Computed values

compound & symmetry & system & functional & remark & result \\
\hline
Ag2RhSr4 & C2/m, monoclinic & (110)-oriented surface, 13.2 Å film & SOGGA & doubtful: it includes the strain energy of another functional's geometry & specific surface energy 0.67 J/m^2 \\
Cu4Ac4O4Se3S & I4mm, tetragonal & - & DFT-HSE06 & - & average volume per atom 19.2 Å³ per atom \\
ordered Ba0.5Sr1.5Cu2O3 & P1, triclinic & - & DFT-HSE06 & - & ΔH_mix relative to Ba2Cu2O3 (C2/m) and Sr2Cu2O3 (C2/m) 4.881 meV/atom \\
Zn2Hf3 & P4/mmm, tetragonal & - & WC & doubtful: it includes the strain energy of another functional's geometry & heat of formation -0.16 eV atom⁻¹ \\